Computed values

With BEEF-vdW, we obtain for Ca2AgAs (space group Fm-3m) a heat of formation of -0.74 eV per atom.